DFT results

GFN1-xTB (tight binding) gives Al4PAs3 (Pmm2) a shear modulus (Hill average) of 30.48 GPa, a Young's modulus (Hill average) of 79.65 GPa, a Poisson's ratio (Hill average) of 0.306, a Vickers hardness (empirical estimate) of 4.603 GPa, a longitudinal speed of sound in a polycrystal of 5.582 km/s and a transverse speed of sound in a polycrystal of 2.950 km/s.

LDA gives ordered Zr0.5Ti0.5Se2 (I-4m2, no. 119) (biaxial ε∥ = +1.5%, (001) plane) a strain normal to the (001) plane of -1.030 %.